First-principles data

- a free-standing (-101) film of 8 cation layers cut from monoclinic (P21/c) ZrO2, with 2 × (O replaced by 2 F) on each face per 35 Å² cell: r²SCAN+rVV10 (remark: not checked against measurements) surface excess stress parallel to the cell edge of length 5.23 Å (positive values indicate tension) -1.32 N/m, surface stress σ$_{s}$ perpendicular to the 5.23 Å cell vector (negative if compressive) 0.70 N/m, absolute in-plane shear surface stress parallel to the 5.23 Å cell edge 0.01 N/m